First-principles data

* InGaBAs3 (P3m1), (11-20) surface, 5.8 Å film: DFT-PBEsol theoretical band gap 0.40 eV
* PbSe (Cmcm), sheet, 1 layer: rev-vdW-DF2 theoretical band gap 1.27 eV; vs experimental value: bulk PbSe (phase not stated): band gap 0.27 eV (300 K, direct, at L point)
* InAs, (110) surface slab, ≈9 Å thick, As → P substitution at the outermost As sites: HSE06@PBE theoretical band gap 1.43 eV
* NbZrN₂ (P4/mmm): DFT-PBE theoretical band gap 0.00 eV